First-principles data

compound & case & method & remark & ¹⁷O quadrupolar coupling constant C_Q [MHz] & asymmetry parameter of the nuclear quadrupole interaction \\
\hline
non-crystalline In-Ga oxide of metal composition In:Ga = 1:5 & O atom (bonded to 1 In and 2 Ga at 1.85 to 2.15 Å), melt-quench model no. 7, without defects & r2SCAN meta-GGA & such values missed their lab check; a learned potential made the glass & 4.31 & 0.47 \\